Calculations on GeSn2N4 (space group I-42d) with r2SCAN+rVV10 (remark: without LO-TO splitting) yield a highest phonon wavenumber at q = 0 (without LO–TO splitting) of 793 cm-1.

With PBEsol, we obtain for Al2LuScO6 (space group P-6m2) (remark: without LO-TO splitting) a highest phonon wavenumber at q = 0 (without LO–TO splitting) of 815 cm-1.

Calculations on Cd3Zn3S5Se (space group P3m1) with MACE-MPA-0 (machine-learned potential) (remark: without LO-TO splitting) yield a highest phonon wavenumber at q = 0 (without LO–TO splitting) of 309 cm-1.

Calculations on Pb2ZrHfO6 (space group Cm) with PBE (remark: without LO-TO splitting) yield a highest phonon wavenumber at q = 0 (without LO–TO splitting) of 696 cm-1.